DFT results

* WS2 grown at 900 °C (anion share 0.5) with Ta at a doping level of 10^19 cm⁻³: VASP (PBEsol with hybrid band edges) (remark: an upper limit) log₁₀ of the charge carried by compensating defects in e per cm³ 12